DFT results

| crystal | space group | case | functional | r2SCAN energy change on adsorption of H<sub>2</sub>S without dissociation [eV] |
|---|---|---|---|---|
| Pd<sub>5</sub>AlTe (001) surface | P4/mmm | - | DFT (r2SCAN) | -0.38 |
| NiSi2 | Fm-3m | (111) surface | DFT (r2SCAN) | -0.10 |